First-principles data

formula & space group & method & remark & transverse speed of sound in a polycrystal [km/s] & elastic Debye temperature [K] \\
\hline
Nb$_{10}$SnPb & C2/m, no. 12 & PET-OMat-S (machine-learned potential) & - & 2.464 & 308.9 \\
Sr8RuIr3 & Pm-3m & GGA-PBEsol & - & 1.605 & 171.9 \\
NH$_{4}$At & Imm2, no. 44 & N12 & - & 0.884 & 111.5 \\
W$_{2}$IrRu & Cmmm, no. 65 & r²SCAN & - & 3.010 & 406.5 \\
TaRu$_{3}$AlZn & I4/mmm, no. 139 & HSE & - & 3.216 & 441.4 \\
ZnAsP & I212121 & HSE & - & 2.784 & 337.4 \\
ordered Zn$_{0.5}$Cd$_{0.25}$Hg$_{0.25}$S$_{0.75}$Se$_{0.25}$ & Amm2, no. 38 & MACE-MPA-0 (machine-learned potential) & - & 1.997 & 230.7 \\
ordered AlP$_{0.25}$As$_{0.75}$ & I-42m, no. 121 & r²SCAN & - & 3.716 & 437.0 \\
K$_{3}$LaTb$_{2}$S$_{6}$ & C2/m, no. 12 & MACE-MPA-0 (machine-learned potential) & - & 2.505 & 274.0 \\
Rb$_{2}$PbCd$_{2}$Te$_{4}$ & C2/m, no. 12 & GGA-PBEsol & - & 1.411 & 141.9 \\
Ti$_{5}$NbC$_{3}$ & P31m, no. 157 & SevenNet-0 (machine-learned potential) & - & 3.502 & 490.4 \\
Al$_{2}$Ga$_{3}$N$_{3}$O$_{3}$ & Pmm2, no. 25 & GGA-PBEsol & - & 3.349 & 488.3 \\
Na2GeBrCl3 & Amm2 & GGA-PBEsol & - & 1.862 & 208.6 \\
ordered Ga$_{2}$SnTe$_{0.5}$S$_{0.5}$ & I-4, no. 82 & PET-MAD-S 1.6 (machine-learned potential) & - & 2.091 & 229.3 \\
K$_{2}$CdBr$_{2}$Cl$_{2}$ & C2/m, no. 12 & DFT-LDA & - & 1.726 & 188.8 \\
CaGd2InS & P4/mmm & HSE & not the ground state & 2.439 & 262.0 \\